Calculated properties

| Crystal | Case | Method | Theoretical minimum direct band gap [eV] | observed |
|---|---|---|---|---|
| zincblende cadmium(II) selenide | biaxial ε_∥ = +2.4%, (110) plane | GW (G₀W₀@HSE06) | 1.622 | unstrained CdSe (sphalerite, F-43m): band gap 1.7 eV (300 K, direct) |